According to DFT-PBEsol, Cd₂Zn₂S₃Se (P3m1, No. 156) has a hole effective mass (harmonic mean over directions) of 0.318 m_0, a Voigt–Reuss–Hill shear modulus of 21.17 GPa, a polycrystalline Young's modulus (Hill) of 57.25 GPa, a c11 of 91.57 GPa and a c12 of 48.92 GPa.
According to DFT-r2SCAN, K₃Cu₃As₂ (R3̄m, No. 166) (+3% biaxial strain in the (0001) plane) has a hole effective mass (harmonic mean over directions) of 0.875 m_0, an E_strain of 5.201 meV per atom and a mean biaxial stress (tension positive) of 1.153 GPa.
At the rSCAN level, alpha-HGaO2 (Pnma) shows a hole effective mass (harmonic mean over directions) of 3.127 m_0.
At the DFT-PBEsol level, AgCu₂Al₃O₆ (C2/m, No. 12) (-1% biaxial strain in the (001) plane) shows a hole effective mass (harmonic mean over directions) of 1.387 m_0, an E_strain of 1.544 meV per atom and a mean biaxial stress (tension positive) of -2.214 GPa.